First-principles data

Crystal, Space group, System, Functional, Tantalum Bader net charge at a total defect charge of +2 [e], Tantalum Bader net charge at a total defect charge of +1 [e], Tantalum Bader net charge at a total defect charge of 0 [e]
monoclinic BiSbTe₃, "P2/m, monoclinic", "Bi-site Ta (TaBi), an ordered alloy", r2SCAN+rVV10, 1.52, 1.42, 1.30